- GeBi2Te4, sheet: DFT-PBEsol cell parameter a 4.289 Å, average nearest-neighbor distance 3.005 Å, vertical distance between the top and bottom atoms 10.95 Å
- ZrWAl6 [C2/m], -1% biaxial strain in the (001) plane: DFT-PBEsol cell parameter a 9.303 Å, cell parameter along the b axis 3.806 Å, c-axis length 7.735 Å, ρ_calc 5.785 g/cm^3, average nearest-neighbor distance 2.692 Å, distance from tungsten to the closest atom in its first coordination shell 2.672 Å